With r²SCAN, we obtain for an O dangling bond (backed by one Si) with added OH near the interface of SiO2 on the polar faces of 4H-SiC (3.3 Å into the amorphous SiO2 from interface 1, the Si face, (0001), of 4H-SiC against SiO2) (remark: one site in one model; the site was built around H, so may be tight; a lower structure may be missing; not checked against measurements) a passivation reaction energy (negative if exothermic) exchanging atoms with O2 molecules and H2 molecules (Fermi level at mid-gap of 4H-SiC) of -1.01 eV and a passivation reaction energy (negative if exothermic) from H2O, releasing 1/2 H2, Fermi level at mid-gap of 4H-SiC of 1.48 eV.
With harmonic transition-state theory on optB88-vdW//rev-vdW-DF2, we obtain for the reaction Si2H6* → SiH3SiH2* + H* on Si-terminated tetragonal WSi2(112) precovered with 16.9 F per nm² (1.24 nm² cell) (remark: the same calculation in rev-vdW-DF2 missed its lab check on clean surfaces' barriers; the surface itself rearranges; the layer rearranges into a lower form than its reference; the layer has a lower arrangement that the search missed; counts from the reactant's rearranged layer; the top may be too high, as its layer is in a higher form than the reactant's; may include a further rebuilding of the surface) a log10 of the forward rate constant in s⁻¹ at 200 °C of -5.3, a log10 of the forward rate constant in s⁻¹ at 300 °C of -2.3, a log10 of the forward rate constant in s⁻¹ at 400 °C of -0.3 and a common logarithm of the rate constant of the back reaction in s⁻¹ per site, at 300 °C and unit coverages of 3.5.
With r2SCAN molecular dynamics, we obtain for the recoil ejection of O from the surface of hydroxylated monoclinic HfO2(001), with 7.6 bridging OH per nm² (kick along the outward normal to the O atom, which has 2 O-Hf bonds to the surface and lies 0.78 Å below the highest atom, 1.06 nm² cell at 0 K) (remark: not checked against measurements) an estimated kinetic energy remaining in the outward motion of O once free of the surface, given a recoil of 11.66 eV of 0.64 eV and an estimated kinetic energy remaining in the outward motion of O once free of the surface, given a recoil of 13.89 eV of 3.00 eV.
With CCSD(T)//ωB97X-D3(BJ), we obtain for the gas-phase dissociative electron attachment e⁻ + PhNMe2 → C8H10N⁻ (SMILES [CH2]N(C)c1ccccc1) + H (parent molecule: N,N-dimethylaniline) (remark: not checked against measurements) a thermochemical threshold Eth(0 K) of 3.55 eV.
Calculations on an O atom (neighbours Ga at 1.82 Å (which has 4 O), Ga at 1.86 Å (4 O), Zn at 2.05 Å (4 O); 2.8 Å from the defect) at an O vacancy with one H 3.3 Å away (charge -1; as H on metal; the missing O was bonded to 2 Ga and 1 Zn; the metals nearest to the vacant site are In at 1.5 Å, Ga at 1.8 Å, Zn at 2.1 Å, In at 3.2 Å and Ga at 3.3 Å) in amorphous indium gallium zinc oxide with an atomic ratio of In:Ga:Zn = 1:2:1 with r²SCAN (remark: not checked against measurements; a learned potential made the glass; metals trap two of the electrons, and in HSE06 such forms are almost never as stable as charge +1; without the cell's charged background, about 0.2 eV higher per unit of positive charge; with the core hole its sign may differ) yield an O 1s XPS binding energy shift (initial-state approximation) referenced to the mean of all O sites in the defect-free film of -0.33 eV and an initial-state ΔBE(O 1s) vs. the same atom without the defect of -0.92 eV.
With LAK on r2SCAN geometries, we obtain for an O atom (bonded to 3 In; 2.65 Å from the defect) at an O vacancy (charge +2; the missing O was bonded to 4 In; nearest metals In at 2.1 Å, In at 2.2 Å, In at 2.4 Å, In at 2.6 Å and In at 3.5 Å) in amorphous In-Ga oxide (In:Ga = 3:1) (remark: such values missed their lab check; a learned potential made the glass; the structure isn't a minimum in HSE06) a C_Q(¹⁷O) of 4.14 MHz.
With ωB97M-V/C-PCM//B3LYP-D4, we obtain for SiH2(GeH3)–GeH3 + H2O (aqueous Si–Ge cleavage, SiGe cluster model) (6 further explicit waters, in pure water, associative path) (remark: this method missed its lab check; the change with temperature is unreliable; ωB97M-V's barriers for Ge and SiGe are far above those from measured etch rates) a log10 of the Eyring rate constant per bond (s⁻¹) in pure water at 80 °C of -5.3 and a log10 of the Eyring rate constant per bond (s⁻¹) in pure water at 160 °C of -3.6.
Calculations on atomic Si adsorbed on Si-terminated NiSi2(111) precovered with 15.6 Si per nm² (1.15 nm² cell) with rev-vdW-DF2 (remark: the surface itself rearranges) yield a shortest Si-Si bond length at the adsorbate/surface interface of 2.48 Å.
Calculations on an O atom (bonded to 3 In; 2.75 Å from the defect) at interstitial H (charge -1; as a hydroxyl; nearest metals Ga at 2.5 Å, In at 2.6 Å, In at 2.7 Å, Ga at 2.8 Å and In at 3.5 Å) in amorphous In-Ga oxide (In:Ga = 2:1) with r²SCAN (remark: not checked against measurements; a learned potential made the glass; it may ionize in a larger cell; metals trap two of the electrons, and in HSE06 such forms are almost never as stable as charge +1; without the cell's charged background, about 0.2 eV higher per unit of positive charge; with the core hole its sign may differ) yield an O 1s XPS binding energy shift (initial-state approximation) referenced to the mean of all O sites in the defect-free film of -0.58 eV and an initial-state ΔBE(O 1s) vs. the same atom without the defect of 0.08 eV.
Calculations on near-interface Ti_Ga in an a-Al2O3/a-InGaZnO4 stack (0.5 Å into the amorphous InGaZnO4 from interface 2, at a site bonded to 5 O, Fermi level at the VBM of amorphous InGaZnO4, against hcp Ti and α-Ga) with r²SCAN (remark: one site in one model; not checked against measurements) yield an E_f (q = +1) of -5.63 eV.
With RPBE ΔSCF on r2SCAN+rVV10 geometries, we obtain for a surface Ru atom (bonded to 9 Ru, and to Ta of the adsorbate; level with the adsorbate-free surface's top heavy atom) beside intact adsorbed Ta(NtBu)(NEt2)3 on clean Ru(0001) surface (coverage 0.63 per nm²) (remark: its lab check passed, but had no case like this) a binding energy of the Ru 3d5/2 photoemission line (zero at the Fermi level, calibrated using one measured line) of 279.61 eV and a binding energy offset of the ruthenium 3d5/2 photoemission peak from the substrate's own peak of -0.39 eV.
With a mean-field microkinetic model on r2SCAN+rVV10//rev-vdW-DF2 (worse than guessing on published processes), we obtain for an AB-type thermal ALD process for NiAl on Al-terminated NiAl(100) (A = Ni(iPr-dad)2, B = Al(C2H5)3) (doses: 10 Pa for 2 s then 100 Pa for 10 s, with 5 s purges, iPr-dad: 1,4-diisopropyl-1,4-diazabutadiene) (remark: this model missed its lab check; the model has no sink for the precursor's carbon, so any that stays limits growth; no growth of NiAl, with solid C favoured; that may be false, as this functional puts deposition too far uphill; the co-reactant alone keeps depositing its own metal; not yet steady) a net growth per cycle of aluminum at a deposition temperature of 100 °C of 0.00 atoms/nm² and a net growth per cycle of nickel at a deposition temperature of 100 °C of 0.00 atoms/nm².
Calculations on the rupture of the In–O linkage in [In(OH)3-OSi(OH)3]⁻, a cluster model of indium silicate, on reaction with HF2⁻ under aqueous conditions (3 further explicit waters, etchant at 1 mol/L, a path on which the metal first binds the new group) with ωB97M-V/SMD//B3LYP-D4 (remark: this method missed its lab check; continuum solvation is poor at so high a charge; includes the metal's uptake of water; the metal may hold too few waters; forms with a further bridge, which can be much lower, were left out) yield a ΔG of the reactant complex vs. separated reactants (25 °C) of -18.1 kJ/mol, a ΔG_TS1 relative to the sum of the isolated reactants (In–F bond making, T = 25 °C) of 1.6 kJ/mol, a ΔG for forming the first intermediate, with the bond unbroken and a new non-water ligand on the metal, from the separate reactants at 25 °C of -23.7 kJ/mol and a Gibbs free energy of the third transition state (In–O cleavage with 2 H transfers) relative to the separated reactants at 25 °C of -3.9 kJ/mol.
Calculations on a substitutional Cr impurity at the Mg site in rocksalt MgO (neutral, 4 unpaired electrons) with r²SCAN yield a Cr off-centering distance d_off of 0.00 Å.
With optB86b-vdW on r2SCAN geometries, we obtain for Bi migration by the vacancy mechanism in NbC (Fm-3m) (on Nb's site, paired with a vacancy of Nb) (remark: the same calculation in r2SCAN missed its lab check; an upper bound) a diffusion activation energy at constant vacancy concentration of 3.40 eV.
With CCSD(T)//ωB97X-D3(BJ), we obtain for the reaction HfCl4(OH2)(g) + e⁻ → HfCl3(OH2)⁻(g) + Cl(g) (remark: not checked against measurements) a thermochemical threshold Eth(0 K) of 3.89 eV.